First-principles data

r²SCAN gives an O atom (neighbours Zn at 2.12 Å (which has 4 O), In at 2.12 Å (5 O), In at 2.16 Å (3 O), Zn at 2.27 Å (4 O); 2.98 Å from the defect) at an O vacancy holding one H (charge 0; as H on metal; the missing O was bonded to 1 In, 1 Ga and 1 Zn; nearest metals In at 1.5 Å, Ga at 1.8 Å, Zn at 2.2 Å, Zn at 3.4 Å and Zn at 3.5 Å) in amorphous InGaZnO4 of low density (5.24 g/cm³) (remark: not checked against measurements; a learned potential made the glass; this form is never the stable one in HSE06) a ¹⁷O isotropic hyperfine coupling constant of -55.3 MHz, a principal value of A(¹⁷O) with the smallest magnitude of -47.7 MHz, a principal value of A(¹⁷O) with the second-largest magnitude of -48.2 MHz and a ¹⁷O hyperfine tensor eigenvalue of greatest magnitude of -69.9 MHz.